DFT results

## lithium manganese(III) oxide (LiMnO2) in P21/c, monoclinic
r2SCAN+U results
calculated minimum direct band gap: 1.68 eV

## HgIn2Te3I2 in C2, monoclinic
hybrid DFT (HSE06) results
calculated minimum direct band gap: 1.85 eV

## BeMnAl2O6 in P21/c, monoclinic
hybrid DFT (HSE06) results
calculated minimum direct band gap: 3.81 eV
D_calc: 4.21 g/cc
signed distance to the hull of all other phases (positive above): 3 meV per atom

## CaHgTe2 in P-421m
r2SCAN+rVV10 results
calculated minimum direct band gap: 0.20 eV

## Bi3O2SeSCl in P4/nmm, tetragonal
hybrid DFT (HSE06) results
calculated minimum direct band gap: 1.14 eV

## hexagonal tungsten bronze-type aluminum fluoride
DFT (r2SCAN) results
calculated minimum direct band gap: 8.91 eV
expt.: AlF3 (R-3c): band gap 11.0 eV (approximate value)

## Ta2MoO8 in Cm
hybrid DFT (HSE06) results
calculated minimum direct band gap: 2.85 eV

## LaMnF6 in C2/c, monoclinic
hybrid DFT (HSE06) results
calculated minimum direct band gap: 4.53 eV
D_calc: 4.27 g/cc

## TlAgMoS4 in I-4, tetragonal
hybrid DFT (HSE06) results
calculated minimum direct band gap: 2.06 eV

## In2TaO5 in C2/c
DFT (r2SCAN) results
calculated minimum direct band gap: 1.13 eV

## Mg2Sc3ZrON5 in Pm, monoclinic
hybrid DFT (HSE06) results
calculated minimum direct band gap: 2.00 eV
calculated band gap with SOC: 2.00 eV

## Co2Hf2NbN5 in P1, triclinic
DFT (r2SCAN) results
calculated minimum direct band gap: 0.67 eV